Calculated properties

Crystal, Space group, System, Theory, Remark, E_surf [J m-2]
tetragonal MgHf2Zr, #99, "(1 1 0) surface plane, slab thickness = 4.4 Å", DFT (PBEsol), -, 1.55
Cd3Zn2S3Te2, Cm, "(010) surface, 6.3 Å film", vdW-DF2, doubtful: it includes the strain energy of another functional's geometry, 0.34
cubic TiVMoCo, #216, "(1 1 0) surface plane, slab thickness = 4.2 Å", DFT (PBEsol), -, 2.58
Sc5Co2In4, Pbam, "(100) surface, 7.5 Å film", r2SCAN+rVV10, -, 1.50
orthorhombic PbCdSnTe3, #44, "(0 1 0) surface plane, slab thickness = 9.4 Å", BEEF-vdW, doubtful: it includes the strain energy of another functional's geometry, 0.26
orthorhombic YPd2Ga, #62, "(1 0 0) surface plane, slab thickness = 3.6 Å", SevenNet-l3i5 (machine-learned potential), -, 1.09
orthorhombic Ba2CdAsBi, #36, "(1 0 0) surface plane, slab thickness = 7.1 Å", DFT (r2SCAN), -, 0.66
orthorhombic Zr6N2O, #58, "(0 0 1) surface plane, slab thickness = 4.9 Å", DFT (LDA), doubtful: it includes the strain energy of another functional's geometry, 2.39
monoclinic ScAlGe, #12, "(1 0 0) surface plane, slab thickness = 8.2 Å", hybrid DFT (HSE06), doubtful: it includes the strain energy of another functional's geometry, 0.98
tetragonal MgFe4Rh5, #123, "(1 1 0) surface plane, slab thickness = 8.4 Å", DFT (r2SCAN), -, 2.08
tetragonal Ti2Pd2In, #127, "(1 0 0) surface plane, slab thickness = 7.4 Å", DFT (PBEsol), -, 1.94
hexagonal Zr4AuGaN2, #187, "(11-20) surface plane, slab thickness = 6.5 Å", DFT (PBEsol), -, 1.88
TiCoAl, Cmcm, "(010) surface, 10.4 Å film", MACE-MPA-0 (machine-learned potential), -, 1.70
orthorhombic IrGe, #62, "(1 0 0) surface plane, slab thickness = 5.6 Å", HISS+SOC, doubtful: it includes the strain energy of another functional's geometry, 2.58
rhombohedral Fe4CoAl2, #166, "(0001) surface plane, slab thickness = 11.5 Å", DFT (PBEsol), -, 3.18
tetragonal Ti5Zn4Al, #123, "(1 1 0) surface plane, slab thickness = 4.0 Å", DFT (r2SCAN), -, 1.66
TbAgTe2, P-421m, "(001) surface, 9.4 Å film", DFT (PBEsol), not the ground state, 0.35
orthorhombic Ti5Te, #65, "(1 0 0) surface plane, slab thickness = 6.0 Å", HSE03, doubtful: it includes the strain energy of another functional's geometry, 1.57
tetragonal HfTa2Ge2, #127, "(1 0 1) surface plane, slab thickness = 12.5 Å", DFT (PBEsol), -, 2.48
hexagonal VNiGa, #187, "(11-20) surface plane, slab thickness = 8.1 Å", DFT (r2SCAN), -, 2.15
hexagonal Ta2BP, #194, "(11-20) surface plane, slab thickness = 5.0 Å", DFT (r2SCAN), -, 3.18
orthorhombic ZrTiPt2Si2, #26, "(0 1 0) surface plane, slab thickness = 22.3 Å", LDA (VWN), doubtful: it includes the strain energy of another functional's geometry, 2.64
trigonal InSnBi, #156, "(11-20) surface plane, slab thickness = 5.1 Å", DFT (PBEsol), -, 0.40
wolframite-type gallium orthotantalate, -, "(0 0 1) surface plane, slab thickness = 12.4 Å", SevenNet-l3i5 (machine-learned potential), -, 1.30
CaCoF4, I41/a, "(001) surface, 8.2 Å film", DFT (r2SCAN), -, 0.65
tetragonal PbClI, #129, "(1 0 0) surface plane, slab thickness = 14.2 Å", DFT (PBEsol), -, 0.11
YbNiAl, P-62m, "(10-10) surface, 22.8 Å film", DFT (r2SCAN), doubtful, 1.39
tetragonal RuPt, #129, "(1 1 0) surface plane, slab thickness = 7.6 Å", hybrid DFT (HSE06), doubtful: it includes the strain energy of another functional's geometry, 2.78
CrIr, P4/mmm, "(101) surface, 6.4 Å film", PBEsol+SOC, doubtful, 2.80
orthorhombic strontium diiodide, #61, "(0 1 0) surface plane, slab thickness = 22.7 Å", PET-OMat-S+D3(BJ) (machine-learned potential), -, 0.29
K2RuCl4Br2, I4/mmm, "(100) surface, 10.4 Å film", DFT (PBEsol), -, 0.10
rhombohedral Ag4Sn2Se5, #166, "(10-11) surface plane, slab thickness = 7.2 Å", DFT (r2SCAN), -, 0.13